First-principles data

CuLaBa<sub>3</sub>As<sub>4</sub> [P2<sub>1</sub>/m, No. 11]
functional: r2SCAN
formation energy per atom: -1.21 eV/atom

Rh3O4F [Cm]
functional: r2SCAN
formation energy per atom: -0.86 eV/atom

Nb<sub>2</sub>SiO<sub>5</sub> [P-1, No. 2]
functional: r2SCAN
formation energy per atom: -2.69 eV/atom

RhFeO<sub>3</sub> [P6<sub>3</sub>/mmc, No. 194]
functional: r2SCANh
formation energy per atom: -1.36 eV/atom

Cu<sub>2</sub>SeO<sub>6</sub> [P-1, No. 2]
functional: r2SCAN+rVV10
formation energy per atom: -0.65 eV/atom

Sr2MoOS3 [Pnma]
functional: r2SCAN
formation energy per atom: -1.81 eV/atom

Zn<sub>2</sub>CO<sub>3</sub>S [P2<sub>1</sub>/c, No. 14]
functional: r2SCAN+rVV10
formation energy per atom: -1.37 eV/atom

CrAuCuO<sub>5</sub> [R-3, No. 148]
functional: r2SCAN+U
formation energy per atom: -1.01 eV/atom

MoNb<sub>2</sub>O<sub>7</sub> [C2/c, No. 15]
functional: r2SCAN+rVV10
formation energy per atom: -2.65 eV/atom

BaMoS3 [Pnma]
functional: r2SCAN
formation energy per atom: -1.37 eV/atom

Ca2FeCu2ZnAs4 [P3m1]
functional: r2SCAN
formation energy per atom: -0.58 eV/atom

CuGaO [P-3]
functional: r2SCAN
formation energy per atom: -1.07 eV/atom

half-Heusler IrTaGe
functional: r2SCAN
formation energy per atom: -0.71 eV/atom

GaC [P2<sub>1</sub>/c, No. 14]
functional: r2SCAN+rVV10
formation energy per atom: 0.05 eV/atom

Ca3Y2P4 [Cmcm]
functional: r2SCAN
formation energy per atom: -1.51 eV/atom

PbHgCs<sub>2</sub> [Cmcm, No. 63]
functional: r2SCAN
formation energy per atom: -0.33 eV/atom